Computed values

Q: What does MACE-MPA-0 (machine-learned potential) give for orthorhombic Ca4O8SiTi (Cmmm) (remark: doubtful: the cell and its end members may not have kept one structure)?
A: The mixing enthalpy with respect to I4/mmm Ca2SiO4 and I4/mmm Ca2TiO4 is -27.51 meV/atom.